First-principles data

Formula	Space group	Case	Method	Remark	Surface energy [J/m²]	experiment
Co2GaAl2	P3m1	(11-20) surface, 4.0 Å film	SevenNet-0 (machine-learned potential)	-	1.65	-
Nb2AsP	Pmm2	(100) surface, 15.2 Å film	PBEsol	-	2.62	-
β-Si3N4	P63/m	(0001) surface, 5.8 Å film	PBE	doubtful: it includes the strain energy of another functional's geometry	2.58	Si3N4 (phase not stated): mean surface energy = 1.8 J/m² (clean powder surface)
TiGe2	Immm	(010) surface, 3.5 Å film	optB86b-vdW	doubtful: it includes the strain energy of another functional's geometry	1.22	-
monoclinic ZrO2	P21/c, #14	(010) surface plane, film 10.5 angstroms in thickness	PBEsol	doubtful: it includes the strain energy of another functional's geometry	2.39	ZrO2 (monoclinic, P21/c): mean surface energy = 3.4 J/m² (surface enthalpy, anhydrous surface, averaged over facets, calorimetry on nanoparticles)
rock-salt TiN	Fm-3m	(110) surface, 7.4 Å film	r2SCAN	doubtful: it includes the strain energy of another functional's geometry	3.04	-
Ag2NiSn	Pmn21	(100) surface, 9.1 Å film	PW91	doubtful: it includes the strain energy of another functional's geometry	0.62	-
monoclinic RuCoNi	P21/m, #11	(010) surface plane, film 6.4 angstroms in thickness	PBEsol	-	2.92	-
trigonal Cd2ZnSTe2	P3m1, #156	(11-20) surface plane, film 4.3 angstroms in thickness	PBE	doubtful: it includes the strain energy of another functional's geometry	0.16	-
rhombohedral MgZnO2	R-3m, #166	(11-20) surface plane, film 7.6 angstroms in thickness	SevenNet-0 (machine-learned potential)	-	1.80	-
rhombohedral InAlO3	R3m, #160	(11-20) surface plane, film 6.5 angstroms in thickness	LDA	doubtful: it includes the strain energy of another functional's geometry	1.59	-
Pt2Mo-type VNi2	-	(001) surface plane, film 7.5 angstroms in thickness	PBEsol	-	3.05	-
low cristobalite (SiO2)	-	(001) surface plane, film 8.8 angstroms in thickness	SevenNet-l3i5 (machine-learned potential)	-	1.91	SiO2 (amorphous): mean surface energy = 0.26 J/m² (296 K, total surface energy, anhydrous, heat of solution)
orthorhombic Cu2NiSn	Pmmn, #59	(100) surface plane, film 8.6 angstroms in thickness	PW91	doubtful: it includes the strain energy of another functional's geometry	1.12	-
rhombohedral MgCdTe2	R3m, #160	(11-20) surface plane, film 7.0 angstroms in thickness	LDA	doubtful: it includes the strain energy of another functional's geometry	0.45	-
GaAlAs2	P3m1	(11-20) surface, 4.0 Å film	PBEsol	doubtful: it includes the strain energy of another functional's geometry	0.61	-